First-principles data

According to r²SCAN ΔSCF on r²SCAN+rVV10 geometries, a surface Hf atom (bonded to 6 O, and to O of the adsorbate; 1.8 Å below the adsorbate-free surface's top heavy atom; one of 2 alike) beside reacted hexafluoroacetylacetone (enol) (split into C5HF6O2 (on Hf) and H (on O)) on hydroxylated monoclinic HfO2(-111), with 2.3 terminal OH and 2.3 bridging OH per nm² (coverage 0.76 per nm²) (remark: its lab check passed, but had no case like this; other products may be lower; less sure for a transition metal in a compound) has a hafnium 4f7/2 core-electron binding energy shift (ΔCEBE) from the same level in the substrate of 0.15 eV, an initial-state contribution to the Hf 4f7/2 core-level shift relative to the substrate peak of 0.09 eV and a Hf 4f7/2 XPS shift due to final-state effects, measured from the substrate's own peak of 0.06 eV.